{"formula": "tetragonal Ti2VAu", "sg": "P42/mmc, tetragonal", "xc": "r2SCAN meta-GGA", "lattice constant a [Å]": 5.004, "lattice constant c [Å]": 4.982}
{"formula": "Ti3Se4", "sg": "P63/m", "case": "W substituting for Ti, 1 in 12", "xc": "r2SCAN meta-GGA", "lattice constant a [Å]": 9.843, "lattice constant c [Å]": 3.577, "mean distance from the doped site to its 6 nearest neighbours [Å]": 2.606, "change in volume per atom [%]": -0.923}
{"formula": "Sc3In2Al3N8", "sg": "R3m", "case": "Cd substituting for In (site 2 of 2), 16.7% Cd", "xc": "r2SCAN meta-GGA", "lattice constant a [Å]": 3.099, "lattice constant c [Å]": 60.89, "mean distance from the doped site to its 6 nearest neighbours [Å]": 2.337, "change in volume per atom [%]": 0.226}
{"formula": "rhombohedral Y8GeP3Se4", "sg": "R-3m, rhombohedral", "case": "Cl-on-P substitution (ClP), 1-in-6 replacement", "xc": "r2SCAN meta-GGA", "lattice constant a [Å]": 8.111, "lattice constant c [Å]": 20.05, "mean distance from the doped site to its 6 nearest neighbours [Å]": 2.938, "change in volume per atom [%]": -0.098}
{"formula": "Nb5C4N", "sg": "R-3m", "case": "S substituting for N, 1 in 4", "xc": "r2SCAN meta-GGA", "lattice constant a [Å]": 3.177, "lattice constant c [Å]": 39.33, "mean distance from the doped site to its 6 nearest neighbours [Å]": 2.509, "change in volume per atom [%]": 2.610}
{"formula": "rhombohedral Sr3BiO6", "sg": "R-3, rhombohedral", "case": "Sn-on-Bi substitution (SnBi) (site 2 of 2), 1-in-4 replacement", "xc": "r2SCAN meta-GGA", "lattice constant a [Å]": 10.11, "lattice constant c [Å]": 11.78, "mean distance from the doped site to its 6 nearest neighbours [Å]": 2.076, "change in volume per atom [%]": -0.594}
{"formula": "In3NSb2", "sg": "I-4m2", "xc": "r2SCAN meta-GGA", "lattice constant a [Å]": 4.268, "lattice constant c [Å]": 17.99}
{"formula": "orthorhombic Ti3AlC", "sg": "Cmcm, orthorhombic", "xc": "r2SCAN meta-GGA", "lattice constant a [Å]": 3.110, "lattice constant b [Å]": 10.82, "lattice constant c [Å]": 8.526}
{"formula": "Co2Al2Si", "sg": "P-3m1", "xc": "r2SCAN meta-GGA", "lattice constant a [Å]": 3.862, "lattice constant c [Å]": 4.904}
{"formula": "trigonal Cd3STe2", "sg": "P3m1, trigonal", "xc": "r2SCAN meta-GGA", "lattice constant a [Å]": 4.476, "lattice constant c [Å]": 21.99}
{"formula": "monoclinic Mn4Fe3Ni5", "sg": "Cm, monoclinic", "case": "Al-on-Ni substitution (AlNi) (site 5 of 5), 1-in-15 replacement", "xc": "r2SCAN meta-GGA", "remark": "not the ground state", "lattice constant a [Å]": 8.286, "lattice constant b [Å]": 3.571, "lattice constant c [Å]": 10.50, "mean distance from the doped site to its 12 nearest neighbours [Å]": 2.587, "change in volume per atom [%]": 0.363}
{"formula": "cubic V3W5", "sg": "Im-3m, cubic", "case": "Nb-on-W substitution (Nb_W) (next to 6 V and 2 W), 1-in-20 replacement", "xc": "r2SCAN meta-GGA", "lattice constant a [Å]": 6.200, "mean distance from the doped site to its 8 nearest neighbours [Å]": 2.705, "change in volume per atom [%]": 0.420}
{"formula": "m-lanthanum niobate", "case": "Y-on-La substitution (YLa), 1-in-4 replacement", "xc": "r2SCAN meta-GGA", "lattice constant a [Å]": 7.816, "lattice constant b [Å]": 11.39, "lattice constant c [Å]": 5.498, "mean distance from the doped site to its 8 nearest neighbours [Å]": 2.398, "change in volume per atom [%]": -3.014}
{"formula": "CaSc2O4", "sg": "Cmcm", "case": "Cd substituting for Ca, 1 in 6", "xc": "r2SCAN meta-GGA", "lattice constant a [Å]": 3.107, "lattice constant b [Å]": 10.27, "lattice constant c [Å]": 10.38, "mean distance from the doped site to its 6 nearest neighbours [Å]": 2.395, "change in volume per atom [%]": -0.136}
{"formula": "B7P2As3Sb2", "sg": "R3m", "case": "Ni substituting for B (next to 1 As and 3 P), 1 in 28", "xc": "r2SCAN meta-GGA", "lattice constant a [Å]": 3.447, "lattice constant c [Å]": 59.09, "mean distance from the doped site to its 4 nearest neighbours [Å]": 2.187, "change in volume per atom [%]": 1.020}
{"formula": "hexagonal ZrZn3", "sg": "P63/mmc, hexagonal", "case": "Sc-on-Zr substitution (ScZr), 1-in-6 replacement", "xc": "r2SCAN meta-GGA", "lattice constant a [Å]": 5.844, "lattice constant c [Å]": 4.330, "mean distance from the doped site to its 12 nearest neighbours [Å]": 2.851, "change in volume per atom [%]": 0.015}